Simulation summary

| compound | symmetry | case | functional | average DOS within approximately ±0.4 eV of the Fermi level [states/eV per atom] |
|---|---|---|---|---|
| WCr2 | Fd-3m | - | MS-B86bl | 1.193 |
| Ir3 Si1 | I4/mcm | hafnium substituting for iridium (13-fold site), 1 in 24 | PBEsol | 0.571 |